DFT results

Compound & Space group & Method & Result \\
\hline
Rb₂NaTa₃O₉ & P3̄m1 & HSE06 & calculated minimum direct band gap 3.778 eV \\
SnPbYI₇ & Cm & HSE06 & calculated band gap Eg 2.67 eV \\